Q: What does LDA give for tetragonal Pb₂ZrTiO₆ (space group P4/mmm, tetragonal)?
A: The enthalpy of formation is -2.67 eV/atom.

Task: estimate the PET-MAD-S 1.6 (machine-learned potential) result for orthorhombic Mn₂FeCo (space group Amm2, orthorhombic) (-0.5% biaxial strain in the (001) plane).
Answer: atomic volume 10.1 Å³ per atom

Q: What does PET-OMat-S (machine-learned potential) give for tetragonal Sc₅HfAu₄ (space group P4/mmm, tetragonal)?
A: The elastic stiffness c44 is 51.75 GPa, the Poisson's ratio νH in the Hill approximation is 0.342, the longitudinal sound velocity vl (polycrystalline) is 3.784 km/s, the transverse wave speed cT in a polycrystalline solid is 1.855 km/s and the Debye temperature from elastic constants is 227.1 K.

Q: What does r²SCAN give for tetragonal LiCd₂ScTe₄ (space group I4̄2m, tetragonal)?
A: The elastic stiffness c33 is 39.98 GPa, the elastic stiffness c44 is 12.88 GPa, the Poisson's ratio νH in the Hill approximation is 0.360, the longitudinal sound velocity vl (polycrystalline) is 3.091 km/s, the transverse wave speed cT in a polycrystalline solid is 1.446 km/s and the Debye temperature from elastic constants is 149.3 K.

Q: What does MACE-MPA-0 (machine-learned potential) give for rhombohedral Ti₂Mg₅ (space group R3̄m, rhombohedral)?
A: The bulk modulus is 52 GPa.

Task: estimate the r²SCAN result for tetragonal Ni₂AuZn (space group P4/mmm, tetragonal).
Answer: longitudinal sound velocity vl (polycrystalline) 4.669 km/s, transverse wave speed cT in a polycrystalline solid 2.345 km/s and Debye temperature from elastic constants 334.4 K

Task: estimate the r2SCAN+rVV10 result for an isolated sheet of TaMoS₂Se₂ (+2% uniaxial strain along a shortest lattice vector).
Answer: electronic DOS in a window of about ±0.2 eV centered on the Fermi energy 0.427 states/eV per atom

Q: What does HSE give for Ca3CuN2O (space group P4/mmm) (remark: without LO-TO splitting)?
A: The maximum zone-center phonon frequency (no LO-TO splitting) is 680 cm^-1.

Q: What does GGA-PBEsol give for orthorhombic FeNbGe₂ (space group Pmmn, orthorhombic) (spins up-up-down-down)?
A: The net spin moment is 0.00 μB/atom.

Task: estimate the HSE06+D3(BJ) result for triclinic C₃₈H₄₀Cl₆N₆O₂S₂ (space group P1̄, triclinic) (at 2 GPa) (remark: doubtful: the cell isn't fully relaxed).
Answer: calculated electronic band gap 1.12 eV

Q: What does r²SCAN give for hexagonal BaPb₅ (space group P6/mmm, hexagonal)?
A: The enthalpy of formation is -0.34 eV/atom.

Q: What does MS1 give for tetragonal CdTiN₂ (space group I4̄2d, tetragonal) (on the lattice of ZnTiN2)?
A: The me* is 0.51 m_0.

Q: What does PBEsol0 give for orthorhombic Pb₂SnS₃ (space group Amm2, orthorhombic)?
A: The calculated lowest direct band-gap energy E_dir is 1.647 eV.

Q: What does GFN1-xTB (tight binding) give for trigonal Ga₆NP₄As (space group P3m1, trigonal) (remark: without LO-TO splitting)?
A: The maximum zone-center phonon frequency (no LO-TO splitting) is 435 cm^-1.

Task: estimate the r²SCAN result for trigonal Mn₂Ga₂Si (space group P3̄m1, trigonal) (spins alternating (11-20) planes).
Answer: electronic DOS in a window of about ±0.4 eV centered on the Fermi energy 0.547 states/eV per atom and largest local magnetic moment (spin contribution) 2.573 μ_B

Task: estimate the r²SCAN result for rhombohedral ZrNb₂WC₄ (space group R3m, rhombohedral).
Answer: elastic stiffness c33 548.8 GPa, elastic stiffness c44 234.0 GPa, Poisson's ratio νH in the Hill approximation 0.223, longitudinal sound velocity vl (polycrystalline) 7.942 km/s, transverse wave speed cT in a polycrystalline solid 4.741 km/s and Debye temperature from elastic constants 694.4 K

Task: estimate the MACE-MPA-0 (machine-learned potential) result for rhombohedral Ce₂SeH₄ (space group R3̄m, rhombohedral).
Answer: bulk modulus 64 GPa

Task: estimate the rSCAN result for trigonal Sr₃Mg₂Ag₂Bi₄ (space group P3̄m1, trigonal).
Answer: atomic volume 31.4 Å³ per atom

Q: What does mBEEF give for orthorhombic InNi₄ (space group Immm, orthorhombic) (spins ferromagnetic)?
A: The electronic DOS in a window of about ±0.4 eV centered on the Fermi energy is 0.739 states/eV per atom, the spin polarisation of the electronic states near the Fermi level is -53.16 % and the largest local magnetic moment (spin contribution) is 0.777 μ_B.

Task: estimate the r2SCAN+rVV10+SOC result for monoclinic CCl₃F₃Ge (space group C2/m, monoclinic) (on the lattice of CCl3F3Si) (remark: doubtful).
Answer: me* 2.09 m_0

Q: What does OFR2 give for tetragonal ZrIr₂Pd (space group P4/mmm, tetragonal)?
A: The calculated electronic band gap is 0.00 eV.

Q: What does GGA-PBEsol give for Sc3CoRh2Pt6 (space group C2/m) (-2.4% biaxial strain in the (001) plane)?
A: The atomic volume is 14.4 Å³ per atom.

Q: What does GGA-PBEsol give for epsilon-Pu (space group Im3̄m, cubic) (remark: not the ground state)?
A: The total energy with respect to the P21/m structure is 853.1 meV atom⁻¹, the Poisson's ratio νH in the Hill approximation is 0.411, the longitudinal sound velocity vl (polycrystalline) is 1.918 km/s, the transverse wave speed cT in a polycrystalline solid is 0.746 km/s and the Debye temperature from elastic constants is 86.37 K.
In experiments on it, the Debye temperature is 71 K (ε, neutron powder diffraction). In experiments on Pu (alpha, P21/m), the longitudinal speed of sound is 2.255 km/s (298 K) and the transverse speed of sound is 1.49 km/s (298 K). In experiments on Pu (α, P21/m), the Poisson's ratio is 0.18 (99.88% purity).

Task: estimate the PET-OMat-S (machine-learned potential) result for monoclinic Zn₂Si₂P₃Sb (space group C2, monoclinic).
Answer: bulk modulus 72 GPa